First-principles data

Within r²SCAN, Sc5Ta2B12 (Immm) is found to have a volume of 10.2 Å3/atom.

YMg4Zr3 (211) (Im-3m) was studied in r²SCAN, where its surface energy γ equals 1.39 J/m2.